Calculated properties

With DFT-r2SCAN, we obtain for the AlN(0001)–ErH2 interface an interface energy of 1.82 J/m². Calculations on the P6/mmm ScB<sub>2</sub>(0001)/6H SiC(0001)B interface with r2SCAN+rVV10 (remark: this method failed a lab check: work of separation) yield a work of separation of 5.82 J/m².